- Sn4SO2Se3Te2 in Pm, No. 6: MACE-MPA-0 (machine-learned potential) (remark: doubtful: it includes the strain energy of another functional's geometry) mixing enthalpy with respect to Pm Sn4S3Se3Te2 and Pm Sn4O3Se3Te2 12.37 meV atom⁻¹